When Cu(001) on MgB-ended MgB2(10−14) (aluminium diboride structure) is calculated with r²SCAN+rVV10, the reversible work per unit area to separate the interface into two free surfaces is 2.58 J/m2, the work of adhesion (lesser of the work of separation and twice the metal surface energy) is 2.58 J/m2, the contact angle is 74 degrees and the interfacial distance is 1.43 angstrom.

We ran r²SCAN+rVV10 on Fm-3m Th(110) on P63mc CdSe(11-20) and found that its shortest interfacial contact distance is 2.94 angstrom and its interface dipole potential step ΔV is -1.26 eV.

When P63/mmc CuScO2(10-10) on P63/mmc GaSe(0001) is calculated with r²SCAN+rVV10 with HSE06 band edges, the VBM of CuScO2 relative to GaSe is -0.31 eV and the CBM of CuScO2 relative to GaSe is 1.55 eV.

We ran r²SCAN+rVV10 with HSE06 band edges on P3221 SiO2(01-11) on Pn-3m Ag2O(110) and found that its VBM of SiO2 relative to Ag2O is -2.78 eV and its CBM of SiO2 relative to Ag2O is 4.05 eV.

When Nb2Se3 in contact with Cd2SeTe (110) is calculated with r2SCAN, the γ_int is 0.37 J/m2.

When Cd0.625Mg0.375Se/CdSe0.8125Te0.1875 on Hg0.5625Cd0.4375Se(001) is calculated with HSE06 with spin–orbit coupling, the CBM of CdSe0.8125Te0.1875 relative to Cd0.625Mg0.375Se is -0.340 eV, the VBM of Cd0.625Mg0.375Se relative to CdSe0.8125Te0.1875 is -0.474 eV, the calculated E_g(Cd0.625Mg0.375Se) is 2.016 eV and the calculated E_g(CdSe0.8125Te0.1875) is 1.202 eV.

When an orthorhombic NiSi (001)/cubic V3Si (100) stack is calculated with r²SCAN+rVV10, the work per unit area to separate the interface into two free surfaces is 3.90 J/m2, the shortest interfacial contact distance is 2.35 angstrom and the contact potential V_c is 0.25 eV.

When a cubic Ir (110)/monoclinic Ga2Se3 (010) stack is calculated with r²SCAN+rVV10, the shortest interfacial contact distance is 2.39 angstrom and the interface dipole potential step ΔV is 0.23 eV.

We ran r²SCAN with hybrid band edges on an a-Ta0.9Lu0.1O2.4/GaN gate stack (remark: a learned potential made the glass) and found that its hole injection barrier is 1.368 eV.

We ran r²SCAN+rVV10 with HSE06 band edges on 1L-MgAl2Se4/1L-GaS (remark: this method failed a lab check: barrier for holes) and found that its VBM of GaS relative to MgAl2Se4 is -1.459 eV.

When an orthorhombic Nb3B4 (101)/rhombohedral InSe (0001) stack is calculated with r²SCAN+rVV10 (remark: this method failed a lab check: work of separation), the work per unit area to separate the interface into two free surfaces is 1.35 J/m2.

We ran r²SCAN+rVV10 on a cubic ZrRu (100)/hexagonal MoS2 (0001) stack and found that its shortest interfacial contact distance is 2.55 angstrom and its interface dipole potential step ΔV is -0.64 eV.

When Pm-3m Ca3PN(110) on F-43m CdS(110) is calculated with r²SCAN+rVV10 with HSE06 band edges, the VBM of Ca3PN relative to CdS is 1.59 eV and the CBM of Ca3PN relative to CdS is 1.10 eV.

When an α-W (111)/rhombohedral FeBO3 (0001) stack is calculated with r²SCAN+rVV10 (remark: this method failed a lab check: work of separation), the work per unit area to separate the interface into two free surfaces is 2.22 J/m2.

When a cubic CdS (110)/rhombohedral NaYS2 (10-14) stack is calculated with r²SCAN+rVV10, the work per unit area to separate the interface into two free surfaces is 0.67 J/m2, the shortest interfacial contact distance is 2.63 angstrom and the interface dipole potential step ΔV is 1.32 eV.

When GaP0.1875Sb0.8125/In0.25Al0.75Sb on GaSb(001) is calculated with HSE06 with spin–orbit coupling, the CBM of In0.25Al0.75Sb relative to GaP0.1875Sb0.8125 is 0.602 eV, the VBM of GaP0.1875Sb0.8125 relative to In0.25Al0.75Sb is 0.197 eV, the calculated E_g(GaP0.1875Sb0.8125) is 0.463 eV and the calculated E_g(In0.25Al0.75Sb) is 1.262 eV.

When an a-Hf0.9Sr0.1O1.16N0.5/GaN gate stack is calculated with dielectric-dependent PBE0 (remark: a learned potential made the glass), the calculated insulator bandgap E_g is 4.226 eV.

When LaPt5 in contact with GaAs (100) is calculated with r²SCAN with HSE06 band edges (remark: this method failed its lab check), the electron barrier height is 0.68 eV and the hole barrier height is 0.55 eV.

When the interface of β-Al0.25In0.25Ga1.5O3 with β-Ga1.5In0.5O3 grown on β-Al0.25In0.25Ga1.5O3(010) is calculated with a dielectric-dependent hybrid with spin–orbit coupling, the CBM of β-Ga1.5In0.5O3 relative to β-Al0.25In0.25Ga1.5O3 is -0.462 eV, the calculated E_g(β-Al0.25In0.25Ga1.5O3) is 4.944 eV and the calculated E_g(β-Ga1.5In0.5O3) is 4.457 eV.

We ran r²SCAN+rVV10 on a cubic ThN (100)/loellingite FeAs2 (101) stack and found that its shortest interfacial contact distance is 2.87 angstrom and its interface dipole potential step ΔV is -2.52 eV.

When a trigonal Hf2N2S (0001)/hexagonal GaN (10-10) stack is calculated with r²SCAN+rVV10, the work per unit area to separate the interface into two free surfaces is 1.66 J/m2, the shortest interfacial contact distance is 2.06 angstrom and the interface dipole potential step ΔV is 0.28 eV.

When a cubic LaP (100)/antiferroelectric PbZrO3 (001) stack is calculated with r²SCAN+rVV10, the work per unit area to separate the interface into two free surfaces is 2.01 J/m2, the shortest interfacial contact distance is 2.54 angstrom and the interface dipole potential step ΔV is 0.90 eV.

When Sc3In in contact with GaN (10-10) is calculated with r²SCAN with HSE06 band edges (remark: this method failed its lab check), the electron barrier height is 0.74 eV and the hole barrier height is 2.41 eV.

When Fe3W on amorphous Al2O3 is calculated with r2SCAN (remark: a learned potential made the glass), the vacuum work function of the electrode cleaved from the insulator is 4.109 eV and the W_sep (unrelaxed) is 2.012 J/m2.

When monolayer PdSe2 on Cu(110) is calculated with r²SCAN+rVV10 (remark: the sheet didn't stay whole), the W_ad (unrelaxed) is 1.576 J/m2, the interlayer distance is 1.94 angstrom, the contact work function is 4.505 eV and the ΔE_vac on adding the sheet is 0.442 eV.

When a film of RuAl (110) on WO3 (001) is calculated with r²SCAN+rVV10, the interfacial distance is 1.17 angstrom.

When Fm-3m ThO2(111) on P4/nmm LaSF(001) is calculated with r²SCAN+rVV10, the work per unit area to separate the interface into two free surfaces is 0.56 J/m2, the shortest interfacial contact distance is 2.27 angstrom and the interface dipole potential step ΔV is -1.11 eV.

We ran r²SCAN+rVV10 on a monoclinic Nb2Se3 (10-1)/monoclinic HfTe3 (001) stack and found that its work per unit area to separate the interface into two free surfaces is 0.34 J/m2, its shortest interfacial contact distance is 3.52 angstrom and its contact potential V_c is -0.18 eV.

We ran r²SCAN+rVV10 on Fm-3m PbSe(110) on F-43m GaN(110) and found that its work per unit area to separate the interface into two free surfaces is 1.23 J/m2, its shortest interfacial contact distance is 2.43 angstrom and its interface dipole potential step ΔV is -0.39 eV.

When W(110) on CuAlO2(01−12) (delafossite structure) is calculated with r²SCAN+rVV10 (remark: this method failed its lab check), the reversible work per unit area to separate the interface into two free surfaces is 2.21 J/m2, the work of adhesion (lesser of the work of separation and twice the metal surface energy) is 2.21 J/m2 and the contact angle is 116 degrees.

We ran r²SCAN+rVV10 on a film of Tl (0001) on rutile-type TiO2 (101) (remark: this method failed a lab check: a work of adhesion's change between two substrates) and found that its reversible work per unit area to separate the interface into two free surfaces is 0.52 J/m2, its work of adhesion (lesser of the work of separation and twice the metal surface energy) is 0.52 J/m2 and its contact angle is 84 degrees.

When an orthorhombic ScGe2 (010)/pyrochlore-type La2Zr2O7 (110) stack is calculated with r²SCAN+rVV10, the shortest interfacial contact distance is 1.99 angstrom and the interface dipole potential step ΔV is 1.06 eV.